A Ga atom (bonded to 4 O; 3.85 Å from the defect) at an O vacancy holding one H (charge +1; as H on metal; the missing O was bonded to 2 Ga and 1 Zn; nearest metals Ga at 1.8 Å, Zn at 1.8 Å, Ga at 2.9 Å, Zn at 3.8 Å and Ga at 3.9 Å) in amorphous InGaZnO4 was studied in HSE06 on r2SCAN geometries (remark: such values missed their lab check; a learned potential made the glass), where its C_Q(⁷¹Ga) equals 11.6 MHz.